Simulation summary

3C-silicon carbide, Cr_i, charge state +1, 5 unpaired electrons | DFT (PBEsol) | Cr self-force constant (same in all directions) 25.9 eV/Å²